DFT results

* NbWSe4 (P-6m2, no. 187), +3.6% biaxial strain in the (0001) plane: GFN1-xTB (tight binding) volume per atom 19.5 Å^3/atom
* Hf3P2Se2S (Amm2, no. 38), at 1.5 GPa: PET-OMat-S (machine-learned potential) volume per atom 20.2 Å^3/atom
* chromium(III) bromide (CrBr3), 2D sheet: PBE magnetic moment per atom 0.75 Bohr magnetons per atom
* WTiO4 (Cmmm), +2.4% shear strain between [100] and [010]: PET-OMAD-S (machine-learned potential) elastic strain energy 0.608 meV/atom, shear stress σs 0.925 GPa
* YZr2Ni3Al3 (Imm2, no. 44), +2.4% biaxial strain in the (001) plane: MACE-MPA-0 (machine-learned potential) elastic strain energy 10.22 meV/atom, avg. in-plane stress (+ = tension) 3.893 GPa
* Cr3Fe3Ge2 (Amm2, no. 38): PBEsol calculated electronic band gap 0.00 eV
* InGaSe2 (I4cm, no. 108): LDA (remark: doubtful: it includes the strain energy of another functional's geometry) energy difference ΔE with respect to the P3m1 phase 3.71 meV/atom
* Sr2TiPbO6 (Fm-3m, no. 225): SevenNet-l3i5 (machine-learned potential) longitudinal sound velocity vl (polycrystalline) 6.027 km/s, polycrystalline shear wave velocity 3.187 km/s, Debye temperature from elastic wave velocities 440.7 K